Simulation summary

copper (Cu) in No. 225, solute Pb on the (100) surface, unreconstructed, with the step along [011], on the vicinal (9 -1 1) surface with terraces 11.4 Å wide, one Pb per 7.6 Å of step | GGA-PBEsol (remark: not checked against measurements) | E_terrace − E_step (total energies at the most stable site of each kind, positive if the step is preferred): 0.09 eV | change in step formation energy per unit length when Pb moves from a terrace site to a step site: -11 meV/Å | log10 of the step-to-terrace site occupancy ratio (most stable site of each, dilute Boltzmann estimate at 25 °C): 1.5 | log10 of the step-to-terrace site occupancy ratio (most stable site of each, dilute Boltzmann estimate at 200 °C): 0.9 | log10 of the step-to-terrace site occupancy ratio (most stable site of each, dilute Boltzmann estimate at 400 °C): 0.6